Q: What does hybrid DFT (HSE06) give for the lanthanum molybdenum oxide La2Mo2O9 (space group No. 1)?
A: The calculated band gap Eg is 4.26 eV.

Q: What does DFT (r2SCAN) give for the Mg-Ag compound Mg3Ag5 (space group No. 115) (no spin)?
A: The calculated band gap Eg is 0.00 eV.

Q: What does r2SCAN+rVV10 give for PbBiCuO2Se (space group No. 129)?
A: The calculated band gap Eg is 0.46 eV.

Q: What does r2SCAN+rVV10 give for Hg3Zn3Se4S2 (space group P-421m)?
A: The calculated band gap Eg is 0.90 eV.

Task: estimate the hybrid DFT (HSE06) result for Ca4Cd2As2Se3 (space group P-3m1).
Answer: calculated band gap Eg 1.89 eV

Task: estimate the DFT (r2SCAN) result for Ba4ScZr2TaO12 (space group I4/mmm).
Answer: calculated band gap Eg 3.60 eV

Task: estimate the hybrid DFT (HSE06) result for the calcium magnesium telluride CaMgTe2 (space group No. 164).
Answer: calculated band gap Eg 2.25 eV

Q: What does G0W0 with spin-orbit coupling give for NbSbO5 (space group No. 2)?
A: The calculated band gap Eg is 4.48 eV.

Task: estimate the DFT (r2SCAN) result for Ag14Sb12O37 (space group No. 146).
Answer: calculated band gap Eg 0.27 eV

Q: What does G0W0 with spin-orbit coupling give for the barium silver oxide Ba2AgO3 (space group No. 63)?
A: The calculated band gap Eg is 2.47 eV.

Q: What does DFT (r2SCAN) give for Zr3Au4Sn4 (space group I-42m)?
A: The calculated band gap Eg is 0.49 eV.

Task: estimate the DFT (r2SCAN) result for the aluminum tin oxide Al8SnO14 (space group No. 12).
Answer: calculated band gap Eg 3.10 eV